DFT results

Compound; System; Functional; Remark; Distance of the departing carbon atom from the attacked silicon atom [Å]; Distance between the attacked Si and the F of the molecule [Å]; Separation between the incoming molecule's F and the transferred H [Å]; Distance between the leaving C and the transferred H [Å]
organosilicate glass (SiCOH) with CH2 as a quarter of its bridges (modelled as Si32C16O48H32); reaction Si-C + HF → Si-F + H-C of one molecule with one Si-C bond, at one 1.85 Å bond picked as typical, with the attacked Si bonded to 2 O and 2 C, and the leaving C to 2 H and 2 Si at angles of 105°, 109° and 118° to the bond, with the molecule beside it, before it reacts; r2SCAN+rVV10; the glass is a bond-switching model; 1.85; 3.45; 0.96; 4.31